Computed values

[r²SCAN molecular dynamics] GaAs(110) with a single OH on each outermost Ga and a single H on each outermost As, recoil ejection of H from the surface, single recoil event of 6.189 eV, outermost H knocked outward at 0° to the surface normal, 1 H-O bond to the substrate, 1.35 nm² supercell at 0 K: atomic-sphere-projected spin magnetic moment of the hydrogen at 1.63 fs into the trajectory = 0.00 Bohr magnetons, atomic-sphere-projected spin magnetic moment of the hydrogen at 3.69 fs into the trajectory = 0.00 Bohr magnetons, atomic-sphere-projected spin magnetic moment of the hydrogen at 7.06 fs into the trajectory = 0.31 Bohr magnetons, atomic-sphere-projected spin magnetic moment of the hydrogen at 12.51 fs into the trajectory = 0.37 Bohr magnetons, atomic-sphere-projected spin magnetic moment of the hydrogen at 19.84 fs into the trajectory = 0.38 Bohr magnetons
[r²SCAN molecular dynamics] initially bare Mo(110), then modified (added H: 7.2 per nm²), recoil ejection of H from the surface, kick along the outward normal to the H atom, which has 3 H-Mo bonds to the surface and is outermost, 0.84 nm² cell at 0 K, one trajectory after a recoil of 3.318 eV: atomic-sphere-projected spin magnetic moment of the hydrogen at 2.19 fs into the trajectory = 0.00 Bohr magnetons, atomic-sphere-projected spin magnetic moment of the hydrogen at 4.73 fs into the trajectory = 0.00 Bohr magnetons, atomic-sphere-projected spin magnetic moment of the hydrogen at 7.45 fs into the trajectory = 0.00 Bohr magnetons, atomic-sphere-projected spin magnetic moment of the hydrogen at 12.22 fs into the trajectory = 0.31 Bohr magnetons, atomic-sphere-projected spin magnetic moment of the hydrogen at 19.29 fs into the trajectory = 0.35 Bohr magnetons